AM05 run on Nb2Na2Se3S (P3m1, no. 156), neutral H_i, 32-atom cell, chemical potentials of the pure elements (remark: doubtful: it includes the strain energy of another functional's geometry) finished: formation energy E_f = 0.49 eV
PET-OMat-S (machine-learned potential) run on NbSi4C5 (I-4m2, no. 119), neutral V_C (site 3 of 3), 50-atom cell, chemical potentials of the pure elements finished: formation energy E_f = 1.17 eV
PBEsol run on InCuNi4 (F-43m, no. 216), neutral H_i, 24-atom cell, chemical potentials of the pure elements (remark: not the ground state; doubtful) finished: formation energy E_f = -0.05 eV
PET-OMat-S (machine-learned potential) run on PrNi2 (Fd-3m), neutral Ni vacancy, 24-atom cell, Ni-rich finished: formation energy E_f = 1.61 eV